Computed values

Crystal & System & Functional & Remark & QTAIM charge of the attacked Ga center [e] & AIM charge on the departing oxygen atom [e] & Bader charge of the molecule-derived O [e] & Bader charge of the transferred hydrogen [e] \\
\hline
amorphous-phase InGaZnO$_{4}$ & reaction Ga-O + H2O → Ga-OH + H-O of one molecule with one Ga-O bond, after reaction, 1.84 Å bond chosen as representative, attacked GaO_4 site, leaving O bound to 2 Ga and 1 Zn at 118° and 122° to the reacting bond & r2SCAN+rVV10 & a learned potential made the glass; other bonds change too; the attacked bond doesn't fully break & 1.90 & -1.30 & -1.32 & 0.64 \\